First-principles data

Mg migration along the Ti-terminated Al(111)/TiN(111) coincidence interface, 13:12 supercell match, relative rotation 16.1°, with the strain (-1.7% and -1.7%) applied to TiN by r²SCAN (remark: this method missed its lab check; an idealized interface) => migration energy of the Mg–vacancy pair on Al sites along [-101] 0.75 eV, migration energy of the Mg–vacancy pair on Al sites along [1-21] 0.75 eV
Mg diffusion along the Σ3 (112)[1-10] symmetric tilt grain boundary in fcc Al by r²SCAN (remark: this method missed its lab check) => migration energy of the Mg–vacancy pair on Al sites along [1-10] 0.44 eV, migration energy of the Mg–vacancy pair on Al sites along [11-1] 0.77 eV, activation energy for migration of the Mg interstitial or interstitialcy along [11-1] 0.98 eV